one Sn atom on free-standing monolayer h-BN with a single B vacancy whose 3 rim atoms are replaced by O by rev-vdW-DF2 on r²SCAN+rVV10 geometries (remark: not checked against measurements; assumes that the spin changes freely) => through-plane migration barrier across the sheet from the landing site 4.61 eV
one Zn atom on free-standing graphene with a 21.8° tilt boundary of pentagons and heptagons by RPBE on r²SCAN+rVV10 geometries (remark: not checked against measurements) => through-plane migration barrier across the sheet from the landing site 7.16 eV
Cd adatom on a free-standing 1H-TaS2 monolayer containing a single top-layer S vacancy by RPBE on rev-vdW-DF2 geometries (remark: not checked against measurements) => penetration barrier from above, relative to the landing site 4.10 eV, bottom-to-top penetration barrier (Eb) from the as-landed adsorbed state 4.10 eV
Rh/1H-MoSe2 free-standing monolayer with a four-Se vacancy cluster made of two adjacent empty columns (one Rh atom) by r²SCAN+rVV10 (remark: not checked against measurements; leaving the opening costs more) => through-plane migration barrier across the sheet from the landing site 0.36 eV
individual Sb atom on a free-standing 1H-MoS2 membrane with a single-atom Mo vacancy by r²SCAN+rVV10 (remark: not checked against measurements; a trap on the path costs more to leave; assumes that the spin changes freely; leaving the opening costs more) => through-plane migration barrier across the sheet from the landing site 1.41 eV
one Zr atom on free-standing monolayer 1H-WS2 with one S vacancy in the upper face by HSE06+rVV10 on r²SCAN+rVV10 geometries (remark: not checked against measurements) => penetration barrier from above, relative to the landing site 6.92 eV, bottom-to-top penetration barrier (Eb) from the as-landed adsorbed state 3.33 eV
one K atom on free-standing monolayer 1H-WS2 with one W vacancy by r²SCAN+rVV10 (remark: not checked against measurements) => through-plane migration barrier across the sheet from the landing site 3.07 eV
one Sc atom on free-standing monolayer h-BN with a four-atom hole (one B and its three neighbours) by r²SCAN+rVV10 (remark: not checked against measurements; the atom falls into the opening, which then holds it; leaving the opening costs more) => through-plane migration barrier across the sheet from the landing site 0.00 eV
lone Cd atom on free-standing graphene with a V3 trivacancy by rev-vdW-DF2 on r²SCAN+rVV10 geometries (remark: not checked against measurements; a trap on the path costs more to leave; leaving the opening costs more) => through-plane migration barrier across the sheet from the landing site 0.19 eV
one Cd adatom on free-standing monolayer h-BN with a four-atom hole (one N and its three neighbours) whose 6 rim atoms each carry one H by RPBE on r²SCAN+rVV10 geometries (remark: not checked against measurements) => through-plane migration barrier across the sheet from the landing site 2.50 eV
one Co atom on free-standing monolayer h-BN with a divacancy by HSE06+rVV10 on r²SCAN+rVV10 geometries (remark: not checked against measurements; leaving the opening costs more) => through-plane migration barrier across the sheet from the landing site 0.14 eV
one W atom on freestanding graphene containing a 55-77 Stone-Wales defect by rev-vdW-DF2 on r²SCAN+rVV10 geometries (remark: not checked against measurements) => through-plane migration barrier across the sheet from the landing site 3.03 eV
isolated Sb atom on defective free-standing ML 1T-TiS2 (one V_S, upper S sublayer) by RPBE on r²SCAN+rVV10 geometries (remark: not checked against measurements) => penetration barrier from above, relative to the landing site 2.85 eV, bottom-to-top penetration barrier (Eb) from the as-landed adsorbed state 2.19 eV
isolated Rh atom on defective free-standing ML 1T-HfS2 (one V_S, upper S sublayer) by HSE06+rVV10 on r²SCAN+rVV10 geometries (remark: not checked against measurements) => penetration barrier from above, relative to the landing site 1.36 eV, bottom-to-top penetration barrier (Eb) from the as-landed adsorbed state 1.48 eV
Ir adatom on a free-standing 1H-WSe2 monolayer with a nearest-neighbour Se divacancy in the top layer by RPBE on r²SCAN+rVV10 geometries (remark: not checked against measurements; from below, a trap on the path costs more to leave) => penetration barrier from above, relative to the landing site 3.31 eV, bottom-to-top penetration barrier (Eb) from the as-landed adsorbed state 0.19 eV
single Mg atom on defective monolayer h-BN (free-standing, single B vacancy) by r²SCAN+rVV10 (remark: not checked against measurements; leaving the opening costs more) => through-plane migration barrier across the sheet from the landing site 1.27 eV
one Cr atom on a perfect InSe monolayer without a substrate by r²SCAN+rVV10 (remark: not checked against measurements; the top is a crossing of two electronic states) => through-plane migration barrier across the sheet from the landing site 0.70 eV, out-of-plane migration barrier through the layer, starting at the deepest site 0.87 eV
one Mg atom on free-standing pristine monolayer GaS by r²SCAN+rVV10 (remark: not checked against measurements) => through-plane migration barrier across the sheet from the landing site 1.69 eV
isolated Mo atom on defective free-standing ML 1T-TiS2 (one V_S, upper S sublayer) by r²SCAN+rVV10 (remark: not checked against measurements; a trap on the path costs more to leave; assumes that the spin changes freely) => penetration barrier from above, relative to the landing site 0.56 eV, bottom-to-top penetration barrier (Eb) from the as-landed adsorbed state 1.21 eV
Ti adatom on free-standing 1L 1H-WSe2 with a V_W + 3V_Se defect complex of adjacent sites, cut from the upper face by r²SCAN+rVV10 (remark: not checked against measurements; assumes that the spin changes freely; leaving the opening costs more) => penetration barrier from above, relative to the landing site 0.11 eV, bottom-to-top penetration barrier (Eb) from the as-landed adsorbed state 0.00 eV
one Co atom on free-standing monolayer 1H-NbS2 with two S vacancies, one in each face and as close as they can be by rev-vdW-DF2 (remark: not checked against measurements) => through-plane migration barrier across the sheet from the landing site 1.32 eV
one Ti atom on free-standing monolayer h-BN with a single B vacancy, at 6% biaxial tension by RPBE on r²SCAN+rVV10 geometries (remark: not checked against measurements) => through-plane migration barrier across the sheet from the landing site 0.32 eV
one V atom on suspended single-layer 1H-MoS2 with one O substituting for S on the upper side by rev-vdW-DF2 on r²SCAN+rVV10 geometries (remark: not checked against measurements; assumes that the spin changes freely) => penetration barrier from above, relative to the landing site 2.17 eV, bottom-to-top penetration barrier (Eb) from the as-landed adsorbed state 1.91 eV
GaS monolayer, free-standing, with one top-side S point vacancy and one Rh atom by rev-vdW-DF2 on r²SCAN+rVV10 geometries (remark: not checked against measurements; a trap on the path costs more to leave; from below, a trap on the path costs more to leave; leaving the opening costs more) => penetration barrier from above, relative to the landing site 2.10 eV, bottom-to-top penetration barrier (Eb) from the as-landed adsorbed state 0.15 eV